Formula	Space group	Theory	Reflectivity for light of wavelength 450 nm [%]	Reflectivity for light of wavelength 550 nm [%]	Reflectivity for light of wavelength 633 nm [%]	Reflectivity for light of wavelength 650 nm [%]
tetragonal Au2 Sc1 Zr1	P4/mmm, no. 123	r2SCAN	30	44	55	57